Computed values

| compound | symmetry | functional | result |
|---|---|---|---|
| Ba₃Mg₂Ag₄ | C2/m | r²SCAN | per-atom electron population of the occupied Ba(5p) states 6.0; mean energy of the filled barium 5p states measured from the Fermi level -14.29 eV; per-atom electron population of the occupied Ag(4d) states 9.9; mean energy of the filled silver 4d states measured from the Fermi level -5.01 eV |
| BaPdO₃ | P6₃cm | r²SCAN | per-atom electron population of the occupied Ba(5p) states 5.9; occupied Ba 5p band centre relative to the VBM -11.11 eV; per-atom electron population of the occupied Pd(4d) states 7.9; occupied Pd 4d band centre relative to the VBM -3.87 eV; per-atom electron population of the occupied O(2p) states 5.0; occupied O 2p band centre relative to the VBM -2.64 eV |
| YFeO₄ | I4₁/amd | r2SCAN+U | per-atom electron population of the occupied Y(4d) states 1.1; occupied Y 4d band centre relative to the VBM -3.75 eV; per-atom electron population of the occupied Fe(3d) states 5.7; occupied Fe 3d band centre relative to the VBM -5.64 eV; per-atom electron population of the occupied O(2p) states 4.8; occupied O 2p band centre relative to the VBM -3.14 eV |
| La₂Ni₁₆Al | R3m | r²SCAN | per-atom electron population of the occupied Al(3p) states 2.4; mean energy of the filled aluminum 3p states measured from the Fermi level -4.51 eV |
| GaTa(PO₄)₂(SO₄) | Cc | r²SCAN | per-atom electron population of the occupied Ga(4s) states 0.5; occupied Ga 4s band centre relative to the VBM -8.33 eV; per-atom electron population of the occupied Ga(4p) states 0.8; occupied Ga 4p band centre relative to the VBM -5.98 eV; per-atom electron population of the occupied Ta(5d) states 2.4; occupied Ta 5d band centre relative to the VBM -5.02 eV |
| AgHfGe₂O₇ | C2 | r²SCAN | per-atom electron population of the occupied Ag(4d) states 9.4; occupied Ag 4d band centre relative to the VBM -2.43 eV; per-atom electron population of the occupied Hf(5d) states 1.7; occupied Hf 5d band centre relative to the VBM -3.52 eV; per-atom electron population of the occupied Ge(4s) states 0.5; occupied Ge 4s band centre relative to the VBM -7.47 eV |
| Ta₅Cu₄Si₄ | I4/m | r²SCAN | per-atom electron population of the occupied Ta(5d) states 4.2; mean energy of the filled tantalum 5d states measured from the Fermi level -2.75 eV; per-atom electron population of the occupied Cu(3d) states 9.7; mean energy of the filled copper 3d states measured from the Fermi level -3.96 eV; per-atom electron population of the occupied Si(3p) states 3.2; mean energy of the filled silicon 3p states measured from the Fermi level -4.26 eV |
| LaScNi₂Si₂ | P3̄m1 | r²SCAN | per-atom electron population of the occupied Ni(3d) states 8.8; mean energy of the filled nickel 3d states measured from the Fermi level -2.01 eV; per-atom electron population of the occupied Si(3p) states 3.2; mean energy of the filled silicon 3p states measured from the Fermi level -2.75 eV |
| C₁₅H₁₃ClN₄O | P1̄ | r2SCAN+rVV10 | per-atom electron population of the occupied N(2p) states 3.4; occupied N 2p band centre relative to the VBM -5.23 eV; per-atom electron population of the occupied Cl(3p) states 5.1; occupied Cl 3p band centre relative to the VBM -3.38 eV |
| Rb₂MnMoN₄ | C2 | r²SCAN | per-atom electron population of the occupied Rb(4p) states 6.0; mean energy of the filled rubidium 4p states measured from the Fermi level -12.13 eV; per-atom electron population of the occupied Mn(3d) states 5.1; mean energy of the filled manganese 3d states measured from the Fermi level -3.89 eV; per-atom electron population of the occupied Mo(4d) states 4.0; mean energy of the filled molybdenum 4d states measured from the Fermi level -4.79 eV |
| MgNi2In2 | P-3m1 | r²SCAN | per-atom electron population of the occupied Ni(3d) states 9.0; mean energy of the filled nickel 3d states measured from the Fermi level -1.52 eV; per-atom electron population of the occupied In(5s) states 1.2; mean energy of the filled indium 5s states measured from the Fermi level -5.97 eV; per-atom electron population of the occupied In(5p) states 2.5; mean energy of the filled indium 5p states measured from the Fermi level -3.09 eV |
| BiMn7O12 | Cm | r2SCAN+U | per-atom electron population of the occupied O(2p) states 5.1; mean energy of the filled oxygen 2p states measured from the Fermi level -4.42 eV |
| Y₃Zn₃In₂ | Cmcm | r²SCAN | per-atom electron population of the occupied In(5p) states 2.9; mean energy of the filled indium 5p states measured from the Fermi level -2.29 eV |
| Rb₂BaGeBr₆ | P2₁/c | r2SCAN+rVV10 | per-atom electron population of the occupied Rb(4p) states 6.0; occupied Rb 4p band centre relative to the VBM -9.75 eV; per-atom electron population of the occupied Ba(5p) states 6.0; occupied Ba 5p band centre relative to the VBM -11.85 eV; per-atom electron population of the occupied Ge(4s) states 2.0; occupied Ge 4s band centre relative to the VBM -5.83 eV |
| Ba₃O₂(AsO₄) | Cmc2₁ | r²SCAN | per-atom electron population of the occupied Ba(5p) states 5.9; occupied Ba 5p band centre relative to the VBM -10.59 eV; per-atom electron population of the occupied As(4s) states 0.5; occupied As 4s band centre relative to the VBM -8.20 eV; per-atom electron population of the occupied As(4p) states 1.2; occupied As 4p band centre relative to the VBM -4.81 eV |
| Pt2Cu3Ga | C2/c | r²SCAN | per-atom electron population of the occupied Pt(5d) states 9.1; mean energy of the filled platinum 5d states measured from the Fermi level -3.41 eV; per-atom electron population of the occupied Cu(3d) states 9.8; mean energy of the filled copper 3d states measured from the Fermi level -2.77 eV; per-atom electron population of the occupied Ga(4s) states 1.2; mean energy of the filled gallium 4s states measured from the Fermi level -7.49 eV |